When a neutral carbon-site vacancy (next to 6 Ti) in Hf<sub>2</sub>Ti<sub>3</sub>Al<sub>2</sub>C<sub>3</sub> (R-3m, #166) (40 atoms per supercell) is calculated with r2SCAN, the DOS within ~0.4 eV of E<sub>F</sub> is 0.374 states/eV per atom.

When Hg substituting for Al (site 2 of 3) in Al3B5P5As3 (P3m1) (1 in 9) is calculated with r2SCAN, the substitution energy E<sub>sub</sub> is 2.13 eV.

We ran SG4 on the (11-20) surface of Pb3SnS3Se (R3m) (10.4 Å film) (remark: doubtful: the cell's symmetry or starting geometry may have kept it from a lower structure) and found that its IP is 4.35 eV.

We ran PBEsol on Cu<sub>2</sub>ZnGa<sub>2</sub>Se<sub>3</sub>S<sub>2</sub> (Cm, #8) (remark: doubtful: the gap is so narrow that the bands may be inverted) and found that its m<sub>e</sub>* is 0.07 m_e.